Computed values

We ran LDA on CuGeO₂ in P4/nmm (remark: doubtful: it includes the strain energy of another functional's geometry) and found that its formation energy is -0.9 eV/atom. When ordered Sn₀.₅₆₂₅Si₀.₄₃₇₅ in Cmm2 (+1.6% biaxial strain in the (001) plane) is calculated with PBE+D3 (remark: doubtful: the gap is so narrow that the bands may be crossed or inverted), the computed band gap is 0.1 eV. We ran GGA-PBEsol on Pb₃ZrTi₂O₉ in Pm (+3.6% biaxial strain in the (001) plane, other dimensions held) (remark: doubtful) and found that its electron effective mass is 1.15 m_e. We ran LDA on tetragonal PbO and found that its hole mass (harmonic mean over directions) is 2.395 m_e.